Simulation summary

reaction Rh(EtCp)(cod)* → Rh(cod)* + (EtCp)* on Rh(111), cod: 1,5-cyclooctadiene; rev-vdW-DF2 (remark: this method missed its lab check; the path may rise further; only an estimate, as no saddle converged); E_a from the adsorbed reactant 0.65 eV; transition-state level on the energy profile, with the gas-phase reactant as zero -0.92 eV
reaction Ni(CH2CHCH2)(Cp)* → Ni(CH2CHCH2)* + (Cp)* on Ni(111); optB88-vdW//rev-vdW-DF2 (remark: the same calculation in rev-vdW-DF2 missed its lab check; the saddle is mainly another motion than the bond's breaking); E_a from the adsorbed reactant 0.48 eV; transition-state level on the energy profile, with the gas-phase reactant as zero -0.55 eV
SiHCH3* decomposition to CH3* + SiH* on an Si-terminated IrSi(011) slab with axes labelled so that b < a < c; r²SCAN+rVV10//rev-vdW-DF2 (remark: the same calculation in rev-vdW-DF2 missed its lab check); E_a from the adsorbed reactant 0.85 eV
CHNH* → CNH* + H* on Si/Ti-terminated Ti5Si3(0001); r²SCAN+rVV10//rev-vdW-DF2 (remark: the same calculation in rev-vdW-DF2 missed its lab check; run without spin, with rev-vdW-DF2's change with spin added; the program warned about an electronic state; the barrier may be too low, as DFT didn't follow the whole path); E_a from the adsorbed reactant 1.14 eV
decomposition of adsorbed CoO(acac) to adsorbed Co(acac) and an adsorbed O atom on Co(0001), acac: acetylacetonate; r²SCAN+rVV10//rev-vdW-DF2 (remark: the same calculation in rev-vdW-DF2 missed its lab check; the saddle has no imaginary mode on a rigid slab); E_a from the adsorbed reactant 0.42 eV
the reaction Ti(NH3)Br3* → Ti(HBr)(NH2)Br2* on N/Ti-terminated TiN(100); optB88-vdW//rev-vdW-DF2 (remark: the same calculation in rev-vdW-DF2 missed its lab check; further bonds break past the saddle); E_a from the adsorbed reactant 1.87 eV
CH3CHCHC(CH3)O* → CH3CCHC(CH3)O* + H* on Co/Si-terminated CoSi(100); optB88-vdW//rev-vdW-DF2 (remark: the same calculation in rev-vdW-DF2 missed its lab check); E_a from the adsorbed reactant 1.01 eV; transition-state level on the energy profile, with the gas-phase reactant as zero -1.18 eV
the reaction CH2NH* → CH2N* + H* on Cu(111); rev-vdW-DF2 (remark: this method missed its lab check); E_a from the adsorbed reactant 1.31 eV; transition-state level on the energy profile, with the gas-phase reactant as zero 0.57 eV
loss of one H atom from adsorbed HCN to the surface, forming CN* and H*, on Al-terminated CuAl2(001) (θ phase); optB88-vdW//rev-vdW-DF2 (remark: the same calculation in rev-vdW-DF2 missed its lab check; the surface itself rearranges); E_a from the adsorbed reactant 1.03 eV; transition-state level on the energy profile, with the gas-phase reactant as zero -0.82 eV
reaction MoH(EtCp)* → MoH* + (EtCp)* on Mo(110); rev-vdW-DF2 (remark: this method missed its lab check; the saddle has no imaginary mode on a rigid slab); E_a from the adsorbed reactant 0.47 eV
CH2C* → CHC* + H* on the Si-terminated tetragonal WSi2(112) surface; optB88-vdW//rev-vdW-DF2 (remark: the same calculation in rev-vdW-DF2 missed its lab check; the surface itself rearranges); E_a from the adsorbed reactant 1.11 eV
reaction CH4* → CH3* + H* on Al-terminated RuAl(100) precovered with 5.6 CH3 per nm², 1.07 nm² cell; r²SCAN+rVV10//rev-vdW-DF2 (remark: the same calculation in rev-vdW-DF2 missed its lab check on clean surfaces' barriers); E_a from the adsorbed reactant 1.48 eV; transition-state level on the energy profile, with the gas-phase reactant as zero 1.31 eV; coverage-induced shift of the transition-state energy from its clean-surface value, both relative to the gas phase -0.10 eV